{"formula": "Ni3Sn4", "sg": "C2/m", "case": "+1.6% biaxial strain in the (010) plane", "xc": "r²SCAN", "density of states within about 0.2 eV of the Fermi energy [states/eV per atom]": 0.371}
{"formula": "SrCaScGeO6", "sg": "F-43m", "xc": "LAK", "density of states within about 0.2 eV of the Fermi energy [states/eV per atom]": 0.463}
{"formula": "Co2Ni2SiGe", "sg": "P3m1, trigonal", "xc": "GGA-PBEsol", "density of states within about 0.2 eV of the Fermi energy [states/eV per atom]": 0.794, "largest single-site spin moment (m_max) [μ_B]": 0.001}
{"formula": "B2 LiMg", "sg": "Pm-3m", "xc": "WC", "density of states within about 0.2 eV of the Fermi energy [states/eV per atom]": 0.415, "⟨vF⟩ [10⁵ m/s]": 9.219}
{"formula": "Li2PbNAs", "sg": "P4/mmm, tetragonal", "case": "-0.5% biaxial strain parallel to (001)", "xc": "WC", "density of states within about 0.2 eV of the Fermi energy [states/eV per atom]": 0.567}
{"formula": "cobalt copper silicide CoCuSi2", "sg": "Pmn2_1, orthorhombic", "case": "at the lattice parameters of CoAuSi2", "xc": "r²SCAN", "density of states within about 0.2 eV of the Fermi energy [states/eV per atom]": 0.451}
{"formula": "FeCo3", "sg": "P4/mmm", "case": "+1% biaxial strain in the (100) plane", "xc": "PW91", "density of states within about 0.2 eV of the Fermi energy [states/eV per atom]": 1.073, "⟨vF⟩ [10⁵ m/s]": 3.052, "spin polarisation of the electronic states near the Fermi level [%]": -67.80, "largest single-site spin moment (m_max) [μ_B]": 2.629}
{"formula": "hafnium zirconium nitride HfZrN2", "sg": "Pmma, orthorhombic", "case": "-1.2% biaxial strain parallel to (010)", "xc": "GGA-PBE", "density of states within about 0.2 eV of the Fermi energy [states/eV per atom]": 0.259, "energy relative to the unstrained structure [meV atom⁻¹]": 6.340, "average in-plane stress (tensile positive) [GPa]": -6.997}